DFT results

Within r2SCAN, In2Al4P3Sb3 in No. 156 ((0001)-plane biaxial strain: -3%) is found to have a strain energy of 21.01 meV per atom and a mean in-plane normal stress in the tension-positive convention of -4.299 GPa.

BaSrCo4O8 in No. 147 (uniaxial strain ε = -3% along [0001]) was studied in MACE-MPA-0 (machine-learned potential), where its strain energy equals 4.285 meV per atom and its applied uniaxial stress (σ > 0 for tension) equals -3.034 GPa.

MoPt3Cu2 in P4/mmm (-1% biaxial strain in the (001) plane) was studied in PET-OMAD-S (machine-learned potential), where its strain energy equals 2.188 meV per atom and its mean in-plane normal stress in the tension-positive convention equals -2.646 GPa.

Within PET-MAD-S 1.6 (machine-learned potential), LuB2C2 in P4/mbm (+4.5% shear strain between [110] and [001]) is found to have a strain energy of 4.103 meV per atom and a tangential stress of 3.012 GPa.

Within EAM (force field), Co5Al in No. 189 ((0001)-plane biaxial strain: +1%) is found to have a strain energy of 2.419 meV per atom and a mean in-plane normal stress in the tension-positive convention of 3.473 GPa.

Within PET-OMat-S (machine-learned potential), MgTi2O4 in Fd-3m (-2.4% biaxial strain in the (111) plane) is found to have a strain energy of 9.811 meV per atom and a mean in-plane normal stress in the tension-positive convention of -6.006 GPa.

Within SevenNet-l3i5 (machine-learned potential), GdCoPb5 in P4/mmm (+2% biaxial strain in the (001) plane) is found to have a strain energy of 3.836 meV per atom and a mean in-plane normal stress in the tension-positive convention of 1.064 GPa.

Heusler TiCo2Sn in No. 225 ((110)-plane biaxial strain: +1.5%) was studied in MACE-MPA-0 (machine-learned potential), where its strain energy equals 5.115 meV per atom and its mean in-plane normal stress in the tension-positive convention equals 3.813 GPa.